Simulation summary

Crystal  Case  Theory  Remark  Result
non-crystalline In–Ga–Zn oxide with [In]:[Ga]:[Zn] = 2:3:1  O atom (bonded to 3 Ga; 2.56 Å from the defect) at an O vacancy holding one H (charge -1; as H on metal; the missing O was bonded to 1 In and 2 Ga; nearest metals Ga at 1.7 Å, In at 1.8 Å, Ga at 2.1 Å, Ga at 3.0 Å and Ga at 3.5 Å)  HSE06 on r2SCAN geometries  such values missed their lab check; a learned potential made the glass; the structure isn't a minimum in HSE06; metals trap two of the electrons, and in HSE06 such forms are almost never as stable as charge +1; includes a lasting rearrangement of the glass  nuclear quadrupole coupling constant C_Q of ¹⁷O 5.03 MHz
clean β-Si₃N₄(0001) surface  C atom (bonded to H and C, and to Si of the surface) of intact adsorbed dicobalt hexacarbonyl tert-butylacetylene, at a coverage of 0.67/nm²  r2SCAN ΔSCF on r2SCAN+rVV10 geometries  not checked against measurements; the surface is metastable, as it has a lower form; partly dissociated, with a bond stretched by over 18%; at best metastable, as a reacted form is lower; a bond of the surface opens  core-level C 1s binding-energy shift (relative to C bonded to H, C and 2 Co in gaseous CCTBA) -2.38 eV; initial-state part of the C 1s shift (relative to C bonded to H, C and 2 Co in gaseous CCTBA) -1.67 eV; final-state (screening) part of the C 1s shift (relative to C bonded to H, C and 2 Co in gaseous CCTBA) -0.71 eV
diamond (carbon)  Zr on a lattice site, M_tot = 1 μ_B at q = +1, M_tot = 0 μ_B at q = 0  r2SCAN  -  total mass-weighted distortion ΔQ (+1/0) 1.21 amu^½ Å; maximum ionic displacement between the +1 and 0 charge states 0.11 Å
near-interface Ge vacancy, HfO₂/SiO₂ on (001) Si₀.₇₅Ge₀.₂₅ strained to the Si lattice  Si₀.₇₅Ge₀.₂₅ side of interface 4, 1.7 Å in, lower Si₀.₇₅Ge₀.₂₅ (001) face against SiO₂, 4 Si first neighbours  HSE06  one site in one model; the defect moves or rebonds away from this site; includes a wider rearrangement of the stack; this method missed its lab check  effective electron correlation energy, U_eff, of the defect in charge state 0 2.32 eV; effective electron correlation energy, U_eff, of the defect in charge state -1 -0.07 eV